O-site vacancy in a low-density amorphous InGaZnO₄ model (4.75 g/cm³) | DD-PBE0 (remark: a learned potential made the glass; not checked against measurements) | std. dev. over samples of the +2/0 transition energy level, most stable site for each charge: 0.08 eV